[DFT (r2SCAN)] amorphous indium-zinc oxide (5:1 In:Zn), O atom (bonded to 2 In and 2 Zn; 2.90 Å from the defect) at interstitial H (charge -1; as a hydroxyl; nearest metals Zn at 2.2 Å, In at 2.4 Å, In at 2.5 Å, In at 2.7 Å and In at 3.1 Å) (remark: such values missed their lab check; a learned potential made the glass; the structure isn't a minimum in HSE06; it may ionize in a larger cell; metals trap two of the electrons, and in HSE06 such forms are almost never as stable as charge +1; includes a lasting rearrangement of the glass; the sign means little, as η is near 1): ¹⁷O quadrupolar coupling constant C_Q = -3.36 MHz, electric-field-gradient (EFG) asymmetry η = 0.93